First-principles data

Tl3CeSb3Se8 [R-3m] was studied in r2SCAN+rVV10, where its per-atom electron population of the occupied Sb(5s) states equals 1.9, its centre of gravity of the occupied Sb 5s states with respect to the top of the valence band equals -8.49 eV, its per-atom electron population of the occupied Sb(5p) states equals 2.4, its per-atom electron population of the occupied Se(4p) states equals 4.5 and its centre of gravity of the occupied Se 4p states with respect to the top of the valence band equals -2.69 eV.
Sr3MnSb2O9 [No. 164] was studied in r2SCAN+U, where its d(log moment)/d(log volume) equals 0.08 and its inverse volume compressibility equals 147 GPa.
Within r2SCAN, Ca2Pd4Ga3Ge [P-4m2] is found to have a G-modulus of 12.1 GPa, a Young's modulus (Y) of 34.5 GPa, a Poisson's ratio of 0.43, a theoretical density of 6.97 g/cm3, an inverse volume compressibility of 59.8 GPa and a Ranganathan–Ostoja-Starzewski anisotropy index of 14.
Within r2SCAN, Y2RhPtIn4 [No. 38] is found to have a per-atom electron population of the occupied Y(4d) states of 2.0, an EF-referenced center of mass of the occupied Y 4d partial DOS of -2.42 eV, a per-atom electron population of the occupied Rh(4d) states of 8.5, an EF-referenced center of mass of the occupied Rh 4d partial DOS of -2.25 eV, a per-atom electron population of the occupied Pt(5d) states of 9.0 and an EF-referenced center of mass of the occupied Pt 5d partial DOS of -3.51 eV.
Within r2SCAN, MgRh2PdC [P4/mmm] is found to have a volume per atom of 13.4 Å3/atom.
Within r2SCAN, Ba2YF8 [No. 12] is found to have a 5d-projected local density of states at the Fermi level per eV per barium atom of 0.025, a 4d-projected local density of states at the Fermi level per eV per yttrium atom of 0.034 and a 2p-projected local density of states at the Fermi level per eV per fluorine atom of 0.97.
antiperovskite Mg3AsN [No. 221] was studied in HSE06, where its computed minimum vertical gap between the valence and conduction bands equals 2.31 eV and its computed energy gap including spin-orbit interaction equals 2.24 eV.
Within r2SCAN+U, Cs2KFeF6 [Fm-3m] is found to have a Curie-Weiss temperature θCW of -0.95 K.